{"compound": "In-Ga-O in the amorphous phase (In:Ga at. ratio 1:5)", "system": "O atom (bonded to 1 In and 2 Ga; 3.57 Å from the defect) at an O vacancy holding one H (charge +1; as H on metal; the missing O was bonded to 1 In and 2 Ga; nearest metals Ga at 1.7 Å, In at 2.2 Å, Ga at 2.8 Å, Ga at 3.0 Å and Ga at 3.3 Å)", "method": "HSE06 on r2SCAN geometries", "remark": "such values missed their lab check; a learned potential made the glass; includes a lasting rearrangement of the glass", "¹⁷O QCC (C_Q) [MHz]": 5.80}
{"compound": "Ga2O3 in the amorphous state", "system": "O atom (bonded to 3 Ga; to 4 Ga without the defect; 2.49 Å from the defect) at an O vacancy holding one H (charge -1; as H on metal; the missing O was bonded to 3 Ga; nearest metals Ga at 1.9 Å, Ga at 1.9 Å, Ga at 2.0 Å, Ga at 2.6 Å and Ga at 3.2 Å)", "method": "LAK on r2SCAN geometries", "remark": "such values missed their lab check; a learned potential made the glass; metals trap two of the electrons", "¹⁷O QCC (C_Q) [MHz]": 3.58}
{"compound": "a-In–Ga–Zn–O with cation ratio In:Ga:Zn = 1:4:1", "system": "O atom (bonded to 1 In and 3 Zn; 3.38 Å from the defect) at interstitial H (charge -1; as a hydroxyl; nearest metals Ga at 2.5 Å, Zn at 2.5 Å, Ga at 2.5 Å, Ga at 2.5 Å and Ga at 2.7 Å)", "method": "DFT-r2SCAN", "remark": "such values missed their lab check; a learned potential made the glass; metals trap two of the electrons, and in HSE06 such forms are almost never as stable as charge +1; includes a lasting rearrangement of the glass", "¹⁷O QCC (C_Q) [MHz]": 2.03, "asymmetry η_Q of the quadrupole coupling tensor": 0.56}
{"compound": "In-Ga-O in the amorphous phase (In:Ga at. ratio 2:1)", "system": "O atom (bonded to 3 In; to 3 In and 1 Ga without the defect; 3.16 Å from the defect) at an O vacancy holding one H (charge -1; as H on metal; the missing O was bonded to 1 In and 2 Ga; nearest metals Ga at 1.7 Å, Ga at 1.9 Å, In at 1.9 Å, In at 3.2 Å and In at 3.3 Å)", "method": "HSE06 on r2SCAN geometries", "remark": "such values missed their lab check; a learned potential made the glass; it may ionize in a larger cell; metals trap two of the electrons, and in HSE06 such forms are almost never as stable as charge +1", "¹⁷O QCC (C_Q) [MHz]": 3.97}
{"compound": "a-In–Ga–Zn–O with cation ratio In:Ga:Zn = 2:3:1", "system": "O atom (of a hydroxyl; neighbours Ga at 1.88 Å (which has 4 O), In at 2.15 Å (6 O); H at 0.975 Å; 0.98 Å from the defect) at interstitial H (charge +1; as a hydroxyl; nearest metals Ga at 2.4 Å, Ga at 2.6 Å, In at 2.7 Å, Ga at 2.8 Å and Ga at 3.0 Å)", "method": "LAK on r2SCAN geometries", "remark": "such values missed their lab check; a learned potential made the glass; the sign means little, as η is near 1", "¹⁷O QCC (C_Q) [MHz]": 6.19, "asymmetry η_Q of the quadrupole coupling tensor": 0.98}
{"compound": "amorphous In-Ga-Zn oxide (In:Ga:Zn = 3:1:1)", "system": "O atom (bonded to 1 In, 1 Ga and 1 Zn; 3.85 Å from the defect) at an O vacancy (charge 0; the missing O was bonded to 4 In; nearest metals In at 1.8 Å, In at 1.9 Å, In at 2.3 Å, In at 2.8 Å and Zn at 3.8 Å)", "method": "HSE06 on r2SCAN geometries", "remark": "such values missed their lab check; a learned potential made the glass; the structure isn't a minimum in HSE06; includes a lasting rearrangement of the glass", "¹⁷O QCC (C_Q) [MHz]": 5.57}
{"compound": "In-Zn-O in the amorphous phase (In:Zn at. ratio 1:5)", "system": "O atom (bonded to 2 In and 2 Zn; 3.06 Å from the defect) at an O vacancy (charge 0; the missing O was bonded to 2 In and 2 Zn; nearest metals In at 1.2 Å, Zn at 2.0 Å, In at 2.5 Å, Zn at 2.7 Å and Zn at 3.6 Å)", "method": "HSE06 on r2SCAN geometries", "remark": "such values missed their lab check; a learned potential made the glass; the sign means little, as η is near 1", "¹⁷O QCC (C_Q) [MHz]": 1.99}
{"compound": "a-In–Ga–Zn–O with cation ratio In:Ga:Zn = 1:2:1", "system": "O atom (bonded to 2 In, 1 Ga and 1 Zn at 1.92 to 2.30 Å), defect-free, quenched sample 7", "method": "DFT-r2SCAN", "remark": "such values missed their lab check; a learned potential made the glass", "¹⁷O QCC (C_Q) [MHz]": 3.54, "asymmetry η_Q of the quadrupole coupling tensor": 0.57}